First-principles data

Task: estimate the r2SCAN result for magnesium on the zinc site at the undissociated screw dislocation in cubic ZnS [F-43m] (Burgers vector 1/2⟨110⟩, line along ⟨110⟩, core structure: shuffle set, in the middle of a six-membered ring, one defect per 15.2 Å of line).
Answer: d_min(Mg–X) in bulk, X = any neighboring atom, charge state 0 2.42 Å, Löwdin charge of Mg in the bulk, charge state 0 1.45 e and relaxation volume in the bulk, charge state 0 5.9 Å3

Q: What does PBEsol give for magnesium replacing gold at the 60-degree (1/2)⟨110⟩ dislocation in cubic Au [Fm-3m] (b = 1/2⟨110⟩, ξ ∥ ⟨110⟩, (111) glide plane, defect repeated periodically every 8.7 Å along the line)?
A: The shortest interatomic distance to Mg at the core is 2.80 Å, the q_Löwdin(Mg) at the dislocation core is 1.04 e, the distance r from the core center, most stable site is 2.9 Å and the Voronoi excess volume of its most favourable core site before segregation is 3.0 %.

Task: estimate the r2SCAN result for Mg_Ga at the P-core Lomer edge dislocation in cubic GaP [F-43m] (Burgers vector 1/2⟨110⟩, line along ⟨110⟩, glide plane (001), core structure: 5/7 ring, one defect per 15.4 Å of line) (remark: the crystal between the cell's cores is strongly sheared).
Answer: d_min(Mg–X) in bulk, X = any neighboring atom, charge state -1 2.46 Å and Löwdin charge of Mg in the bulk, charge state -1 1.44 e

Q: What does r2SCAN give for Mg substituting for Ga at the Ga core of an intrinsic (vacancy-type) Frank partial in cubic GaAs [F-43m] (b = 1/3⟨111⟩, ξ = ⟨110⟩, SF plane (111), best core geometry from the search, supercell length 16.0 Å per defect along the line)?
A: The d_min(Mg–X) in bulk, X = any neighboring atom, charge state -1 is 2.54 Å and the Löwdin charge of Mg in the bulk, charge state -1 is 1.43 e.